Computed values

We ran DFT (r2SCAN) on germanium substituting for arsenic (GeAs) in tilasite (MgCaAsO4F) (1 out of 4) and found that its net spin moment of the cell is 1 μB and its largest spin moment on one atom is 0.434 μB.
We ran hybrid DFT (HSE06) on orthorhombic Bi3AgO4Br2(110) surface [Amm2] (7.8 Å thick layer) (remark: doubtful: it includes the strain energy of another functional's geometry) and found that its surface energy is 0.49 J/m².
When zirconium substituting for titanium (ZrTi) (5-fold site) in monoclinic Ti2HfGeO8 [Cm] (1 out of 6) is calculated with AM05, the calculated widest gap near the Fermi level is 2.670 eV and the calculated gap between filled and empty levels is 2.670 eV.
When Sc8Hf2Zr [P-1] is calculated with DFT (r2SCAN), the lattice constant a is 4.560 Å, the lattice constant b is 7.228 Å, the lattice constant c is 8.638 Å, the density is 5.058 g/cm³, the mean distance to the nearest neighbour is 3.172 Å and the shortest distance between two atoms is 3.123 Å.
When zinc substituting for palladium (ZnPd) (site 2 of 5) in tetragonal Al3Pd12Nb [P4/mmm] (Zn doping level: 8.33%) is calculated with MS1, the density of states within about 0.4 eV of the Fermi level is 0.227 states/eV per atom.
When rhodium substituting for selenium (RhSe) in β-GaSe [P63/mmc] (1 out of 16) is calculated with SevenNet-l3i5+D3(BJ) (machine-learned potential), the substitution energy is 2.10 eV.
When a sheet of V2Sn2S3Se5 [Cm] (2 layers) is calculated with DFT (LDA) (remark: doubtful), the work function is 5.82 eV.
When RbICl [Cmcm] is calculated with hybrid DFT (HSE06) (remark: doubtful: the cell and its end members may not have kept one structure), the energy of mixing from RbCl2 and RbI2 in the I4/mmm structure is -24.86 meV/atom.
We ran r2SCAN+D3(BJ) on hexagonal ordered NbSe1.5Te0.5 [P-6m2] and found that its lattice constant a is 3.501 Å and its lattice constant c is 26.39 Å.
When cubic Cu5Ti [F-43m] is calculated with OFR2, the energy of formation is -0.02 eV per atom.
We ran SevenNet-l3i5 (machine-learned potential) on gold substituting for iridium (AuIr) in cubic IrFe2Ti [F-43m] (1 out of 8) and found that its substitution energy is 1.04 eV.
When tetragonal LaSb [P4/mmm] is calculated with optB86b-vdW, the calculated band gap is 0.00 eV. Measurements on LaSb (NaCl type, Fm-3m) find a band gap of 0 eV (a metal, no gap).
We ran DFT (r2SCAN) on hexagonal RhSrAs [P63/mmc] and found that its lattice constant a is 4.180 Å, its lattice constant c is 9.172 Å, its density is 6.351 g/cm³, its mean distance to the nearest neighbour is 2.719 Å and its shortest distance between two atoms is 2.413 Å.
We ran PBEsol+U on trigonal Mn2TiO6(10-10) surface [P-31m] (16.5 Å thick layer) (remark: not the ground state) and found that its net moment is 0.67 μB per atom.
When a neutral carbon vacancy (Vac_C) (next to 2 Nb and 4 V) in monoclinic Nb2TaV2C5 [C2/m] (30-site supercell) is calculated with DFT (PBEsol), the density of states within about 0.4 eV of the Fermi level is 0.470 states/eV per atom.
We ran MS1 on hafnium substituting for titanium (HfTi) in orthorhombic RuTiSi [Pnma] (1 out of 8) (remark: doubtful: it includes the strain energy of another functional's geometry) and found that its substitution energy is -0.10 eV.